Computed values

## PbEuLi2 (space group Fm-3m)
r2SCAN meta-GGA results
total magnetic moment per atom: 0.0 Bohr magnetons per atom

## AlLiF4 (space group P2_1/c)
r2SCAN meta-GGA results
average electron effective mass: 0.62 m0

## RbLiF2 (space group C2/c)
r2SCAN meta-GGA results
elastic shear modulus: 16.2 GPa
elastic modulus: 42.1 GPa
Poisson's ratio: 0.30
mass density: 3.48 g/cm³
K: 35.1 GPa
A^U: 0.62

## Sr3YAg4 (space group P4/mmm)
r2SCAN meta-GGA results
reflectance at 450 nm: 44 %
reflectance at 550 nm: 41 %
reflectance at 633 nm: 35 %
reflectance at 650 nm: 36 %

## AgPtPd2Ba6 (space group R3)
r2SCAN meta-GGA results
Ba 5p PDOS per atom integrated over occupied states: 6.0
Ba 5p-band center vs. EF (occupied states): -14.18 eV
Pd 4d PDOS per atom integrated over occupied states: 9.7
Pd 4d-band center vs. EF (occupied states): -2.67 eV
Pt 5d PDOS per atom integrated over occupied states: 9.5
Pt 5d-band center vs. EF (occupied states): -2.95 eV

## SnLa2N (space group Cccm)
r2SCAN+rVV10 results
ρλ along the worst axis: 71.3 ×10⁻¹⁶ Ω m²

## Rh2LaSrN2 (space group P-4m2)
r2SCAN meta-GGA results
magnitude of e²qQ/h at the La site: 28.4 MHz
highest ν_NQR(La): 6.08 MHz
electric field gradient (EFG) Vzz at rhodium nuclei: -14.4 ×10²¹ V/m²
electric field gradient asymmetry η at the rhodium nucleus: 0.08
electric field gradient (EFG) Vzz at nitrogen nuclei: -3.26 ×10²¹ V/m²
electric field gradient asymmetry η at the nitrogen nucleus: 0.12

## ScPtAl4Ge2 (space group R-3m)
r2SCAN meta-GGA results
Sc 3d PDOS per atom integrated over occupied states: 1.7
Sc 3d-band center vs. EF (occupied states): -2.45 eV
Pt 5d PDOS per atom integrated over occupied states: 9.0
Pt 5d-band center vs. EF (occupied states): -4.92 eV
Al 3p PDOS per atom integrated over occupied states: 2.0
Al 3p-band center vs. EF (occupied states): -4.39 eV

## Sn2InCa8 (space group C2/m)
r2SCAN meta-GGA results
ρλ along the worst axis: 69.3 ×10⁻¹⁶ Ω m²
spin polarization P of the electric current: 11 %

## In5P3Te3 (space group Pmm2)
r2SCAN+rVV10 results
L* (CIELAB colour): 66
colour parameter a*: -2
CIE b*: -2
CIELAB chroma C*: 3

## K2NaVI6 (space group R-3)
HSE06 hybrid DFT results
theoretical minimum direct energy gap: 1.79 eV
theoretical band gap with SOC: 1.58 eV

## Ir3Ni4 (space group I4/mmm)
r2SCAN meta-GGA results
largest sphere-integrated spin magnetic moment: 0.87 μB

## Zn4AsNI2 (space group I-4)
r2SCAN meta-GGA results
N 2p PDOS per atom integrated over occupied states: 4.9
N 2p-band center vs. VBM (occupied states): -2.94 eV
I 5p PDOS per atom integrated over occupied states: 5.6
I 5p-band center vs. VBM (occupied states): -2.42 eV

## Rb2MnI2Br4 (space group I4/mmm)
r2SCAN+U+rVV10 results
magnetic moment at the Mn site: 3.87 μB
magnetic moment at the I site: -0.19 μB
magnetic moment at the Br site: -0.10 μB

## PtPd2Ni6 (space group P4_2/mnm)
r2SCAN meta-GGA results
electric field gradient (EFG) Vzz at palladium nuclei: 1.39 ×10²¹ V/m²
electric field gradient asymmetry η at the palladium nucleus: 0.48
magnitude of e²qQ/h at the Pd site: 22.1 MHz
highest ν_NQR(Pd): 6.37 MHz

## IrMg8Ge2 (space group C2/m)
r2SCAN meta-GGA results
ρλ along the worst axis: 62.5 ×10⁻¹⁶ Ω m²